DFT results

corundum (Al$_2$O$_3$), complex formed by Y substituting for Al and Hf substituting for Al, charge +1, atom: Hf with 6 O at 1.99 to 2.09 Å, part of the defect by r²SCAN ΔSCF (remark: such values missed their lab check, which had only other elements; the frozen core may make Hf's shifts 10 to 20% too large) => Hf 4f core-level binding energy shift relative to substitutional Hf on the Al site in charge state +1 -0.20 eV, initial-state Hf 4f binding-energy shift with respect to the Hf_Al defect with charge +1 -0.19 eV, final-state contribution to the Hf 4f core-level shift relative to Hf on the Al site in charge state +1 -0.01 eV
ordered Hf$_{0.5}$Zr$_{0.5}$O$_2$ in Pc, complex formed by a H interstitial defect and La substituting for Hf, polar orthorhombic phase, Hf and Zr in alternate (001) planes, charge -2, atom: Hf with 7 O at 2.10 to 2.30 Å and 1 H at 2.15 Å, 2.2 Å from the defect by HSE06 ΔSCF on r²SCAN geometries (remark: such values missed their lab check, which had only other elements; the frozen core may make Hf's shifts 10 to 20% too large) => Hf 4f core-level shift relative to the perfect crystal -0.29 eV
amorphous In$_3$GaZn$_2$O$_8$ with an amorphous HfO$_2$ overlayer, Hf atom (bonded to 5 O at 1.99 to 2.18 Å and 1 Zn at 3.06 Å; 2.0 Å from the defect's centre; at the interface) at an O vacancy (charge 0; 0.1 Å into the amorphous HfO2 from the interface) in a stack by PBEsol ΔSCF on HSE06 geometries (remark: atoms' shifts narrowly missed their lab check; one small model of the interface; the frozen core made Hf's shifts 21% too large in test molecules) => ΔE$_B$(Hf 4f) relative to the same atom in the defect-free system -0.08 eV, contribution of initial-state effects to the hafnium 4f XPS shift compared with the same atom without the defect 0.29 eV, final-state contribution to the Hf 4f core-level shift relative to the same atom without the defect -0.37 eV
amorphous HfO2 on monolayer WSe2, Hf atom (bonded to 7 O at 2.05 to 2.54 Å and 1 F at 2.08 Å; bonded to the added F; 3.0 Å into the amorphous HfO2 from the interface) at an O dangling bond (backed by two Hf) with F in place of the O (charge 0; 1.4 Å into the amorphous HfO2 from the interface) in a stack by PBEsol ΔSCF on HSE06+D3(BJ) geometries (remark: atoms' shifts narrowly missed their lab check; one small model of the interface; the frozen core made Hf's shifts 21% too large in test molecules) => ΔE$_B$(Hf 4f) relative to the same atom in the defect-free system 0.22 eV, contribution of initial-state effects to the hafnium 4f XPS shift compared with the same atom without the defect 0.23 eV, final-state contribution to the Hf 4f core-level shift relative to the same atom without the defect -0.01 eV
orthorhombic Hf$_{0.5}$Zr$_{0.5}$O$_2$(100) slab supported on non-crystalline SiO$_2$, Hf atom (bonded to 6 O at 1.94 to 2.59 Å and 1 Si at 2.96 Å; 2.0 Å from the defect's centre; 1.3 Å into the orthorhombic Hf0.5Zr0.5O2 from the interface) at an O vacancy (charge 0; 0.4 Å into the orthorhombic Hf0.5Zr0.5O2 from the interface) in a stack by r²SCAN ΔSCF on HSE06 geometries (remark: atoms' shifts narrowly missed their lab check; one small model of the interface; the alloy is an ordered stand-in; the frozen core made Hf's shifts 21% too large in test molecules) => ΔE$_B$(Hf 4f) relative to the same atom in the defect-free system -0.24 eV
monoclinic-phase HfO$_2$(010) capacitor with W(110) electrodes and 5.6 excess O atoms per nm², Hf atom (bonded to 6 O at 2.03 to 2.17 Å; 2.0 Å from the defect's centre; 2.8 Å into the monoclinic HfO2(010) from the electrode's outer plane) at an O vacancy (1.8 Å into the monoclinic HfO2(010) from the electrode's outer plane) in a stack by LAK ΔSCF on r²SCAN geometries (remark: atoms' shifts narrowly missed their lab check; one small model of the interface; a final state screened by an electron from the metal, up to 1 eV under the poorly screened one; the shift's zero is unsure by a few tenths of an eV; the frozen core made Hf's shifts 21% too large in test molecules) => Hf 4f binding energy minus its mean over atoms 3 to 5.5 Å from the metal in monoclinic HfO$_2$(010) without the defect -0.82 eV
single-layer WS$_2$ with an amorphous HfO$_2$ overlayer, Hf atom (bonded to 6 O at 2.06 to 2.36 Å; 2.1 Å from the defect's centre; 5.4 Å into the amorphous HfO2 from the interface) at an O vacancy (charge 0; 6.2 Å into the amorphous HfO2 from the interface) in a stack by HSE06 ΔSCF on HSE06+D3(BJ) geometries (remark: atoms' shifts narrowly missed their lab check; one small model of the interface; the frozen core made Hf's shifts 21% too large in test molecules) => Hf 4f XPS peak shift toward higher binding energy from the average position inside the amorphous HfO$_2$ before the defect is introduced -0.53 eV
monoclinic HfO$_2$(001) slab supported on non-crystalline SiO$_2$, Hf atom (bonded to 6 O at 2.04 to 2.17 Å; 2.1 Å from the defect's centre; 1.6 Å into the monoclinic HfO2 from the interface) at an O vacancy (charge +2; 3.4 Å into the monoclinic HfO2 from the interface) in a stack by r²SCAN ΔSCF on HSE06 geometries (remark: atoms' shifts narrowly missed their lab check; one small model of the interface; atoms move off their sites; the defect has rebonded away from its first site; the frozen core made Hf's shifts 21% too large in test molecules) => E$_B$(Hf 4f) − mean E$_B$(Hf 4f, interior of defect-free monoclinic HfO$_2$) 1.00 eV
amorphous Al$_2$O$_3$ with an amorphous HfO$_2$ overlayer, Hf atom (bonded to 6 O at 2.05 to 2.27 Å and 1 F at 2.12 Å; bonded to the added F; 1.5 Å into the amorphous HfO2 from the interface) at an O vacancy with added F (charge +1; 0.1 Å into the amorphous Al2O3 from the interface) in a stack by r²SCAN ΔSCF on HSE06 geometries (remark: atoms' shifts narrowly missed their lab check; one small model of the interface; includes a wider rearrangement of the stack; atoms move off their sites; the frozen core made Hf's shifts 21% too large in test molecules) => ΔE$_B$(Hf 4f) relative to the same atom in the defect-free system 0.38 eV
HfO$_2$/SiO$_2$ gate stack on Si(110), Hf atom (bonded to 6 O at 1.94 to 2.70 Å; 2.3 Å from the defect's centre; 1.4 Å into the amorphous HfO2 from the SiO2/HfO2 interface nearest the channel's upper face) at an O vacancy (charge +2; 0.6 Å into the amorphous SiO2 from the SiO2/HfO2 interface nearest the channel's upper face) in a stack by r²SCAN ΔSCF on HSE06 geometries (remark: atoms' shifts narrowly missed their lab check; one small model of the interface; includes a wider rearrangement of the stack; without the defect, a final state kept from drawing electrons into an empty level; a final state kept from drawing electrons into an empty level; the frozen core made Hf's shifts 21% too large in test molecules) => ΔE$_B$(Hf 4f) relative to the same atom in the defect-free system 0.63 eV
amorphous HfO2 on amorphous InGaZnO4, Hf atom (bonded to 5 O at 1.94 to 2.12 Å; 2.4 Å from the defect's centre; 1.2 Å into the amorphous HfO2 from the interface) at an O vacancy (charge +2; 1.8 Å into the amorphous HfO2 from the interface) in a stack by r²SCAN ΔSCF on HSE06 geometries (remark: atoms' shifts narrowly missed their lab check; one small model of the interface; the frozen core made Hf's shifts 21% too large in test molecules) => ΔE$_B$(Hf 4f) relative to the same atom in the defect-free system 0.56 eV
monoclinic ZrO2 in P21/c, Hf on Zr's site next to Ti on Zr's site, charge 0, atom: Hf with 7 O at 2.06 to 2.24 Å, part of the defect by r²SCAN ΔSCF (remark: such values missed their lab check, which had only other elements; the frozen core may make Hf's shifts 10 to 20% too large) => Hf 4f core-level binding energy shift relative to substitutional Hf on the Zr site in charge state 0 -0.05 eV, initial-state Hf 4f binding-energy shift with respect to the Hf_Zr defect with charge 0 -0.04 eV, final-state contribution to the Hf 4f core-level shift relative to Hf on the Zr site in charge state 0 -0.01 eV
HfO2 on GaN(0001), Hf atom (bonded to 4 O at 2.04 to 2.15 Å and 2 N at 2.37 to 2.41 Å; 3.1 Å from the defect's centre; 0.9 Å into the amorphous HfO2 from the interface at the N face (000-1) of GaN) at an N dangling bond (backed by three Ga) (charge 0; spin moment 1 μB; 1.2 Å into the GaN from the interface at the N face (000-1) of GaN) in a stack by HSE06 ΔSCF (remark: atoms' shifts narrowly missed their lab check; one small model of the interface; the mean of any spin-split line; the frozen core made Hf's shifts 21% too large in test molecules) => ΔE$_B$(Hf 4f) relative to the same atom in the defect-free system -0.01 eV
cubic Y$_2$O$_3$ in Ia$\bar{3}$, complex formed by Si substituting for Y and Hf substituting for Y, charge 0, on the Y site with 6 O at 2.25 to 2.33 Å, atom: Hf with 6 O at 2.03 to 2.23 Å, part of the defect by PBEsol ΔSCF on r²SCAN geometries (remark: such values missed their lab check, which had only other elements; the frozen core may make Hf's shifts 10 to 20% too large) => Hf 4f core-level binding energy shift relative to substitutional Hf on the Y site in charge state +1 -0.57 eV
amorphous HfO2 on amorphous In2O3, Hf atom (bonded to 6 O at 1.94 to 2.22 Å; 2.4 Å from the defect's centre; 0.7 Å into the amorphous HfO2 from the interface) at an O vacancy (charge +2; 1.3 Å into the amorphous In2O3 from the interface) in a stack by PBEsol ΔSCF on HSE06 geometries (remark: atoms' shifts narrowly missed their lab check; one small model of the interface; includes a wider rearrangement of the stack; the frozen core made Hf's shifts 21% too large in test molecules) => Hf 4f XPS peak shift toward higher binding energy from the average position inside the amorphous HfO$_2$ before the defect is introduced -0.23 eV, Hf 4f initial-state shift with respect to the average binding energy in the interior of the amorphous HfO$_2$ without the defect -0.23 eV, ΔBE(Hf 4f), final-state component, w.r.t. avg. BE inside defect-free a-HfO$_2$ 0.00 eV
amorphous InGaZn$_4$O$_7$ with an amorphous HfO$_2$ overlayer, Hf atom (bonded to 6 O at 2.01 to 2.24 Å; 2.5 Å from the defect's centre; 4.3 Å into the amorphous HfO2 from the interface) at an O vacancy (charge +2; 3.1 Å into the amorphous HfO2 from the interface) in a stack by HSE06 ΔSCF (remark: atoms' shifts narrowly missed their lab check; one small model of the interface; includes a wider rearrangement of the stack; the frozen core made Hf's shifts 21% too large in test molecules) => Hf 4f XPS peak shift toward higher binding energy from the average position inside the amorphous HfO$_2$ before the defect is introduced 0.52 eV
hexagonal La$_2$O$_3$ in P$\bar{3}$m1, complex formed by a missing O atom and Hf substituting for La, charge +1, on the O site with 6 La at 2.73 Å, atom: Hf with 5 O at 2.04 to 2.20 Å, part of the defect by PBEsol ΔSCF on r²SCAN geometries (remark: such values missed their lab check, which had only other elements; the frozen core may make Hf's shifts 10 to 20% too large; less sure, as charge may have moved towards the hole) => Hf 4f core-level binding energy shift relative to substitutional Hf on the La site in charge state +1 -0.40 eV
monoclinic HfO2 in P21/c, La on Hf's site next to Zr on Hf's site, charge -1, atom: Hf with 7 O at 2.04 to 2.25 Å, 3.4 Å from the defect by HSE06 ΔSCF on r²SCAN geometries (remark: such values missed their lab check, which had only other elements; the frozen core may make Hf's shifts 10 to 20% too large) => Hf 4f core-level shift relative to the perfect crystal -0.36 eV
Mo(110)/monoclinic HfO$_2$(010)/Mo(110) stack, Hf atom (bonded to 6 O at 2.10 to 2.29 Å and 1 N at 2.20 Å; bonded to the added N; 2.9 Å into the monoclinic HfO2(010) from the electrode's outer plane) at N on O's site (1.4 Å outside the electrode's outer plane) in a stack by LAK ΔSCF on r²SCAN geometries (remark: atoms' shifts narrowly missed their lab check; one small model of the interface; without the defect, a final state screened by an electron from the metal, up to 1 eV under the poorly screened one; a final state screened by an electron from the metal, up to 1 eV under the poorly screened one; the frozen core made Hf's shifts 21% too large in test molecules) => ΔE$_B$(Hf 4f) relative to the same atom in the defect-free system -0.29 eV